Calculated properties

Formula  Theory  Result
the reaction CH2CHC* → CHCHC* + H* on Al-terminated θ-CuAl2(001)  RPBE//rev-vdW-DF2  activation barrier relative to the adsorbed reactant 1.49 eV
N-N bond scission in adsorbed N2 to give 2 N* on Ir(111)  RPBE//rev-vdW-DF2  activation barrier relative to the adsorbed reactant 2.76 eV; apparent activation energy relative to the gas-phase reactant 2.59 eV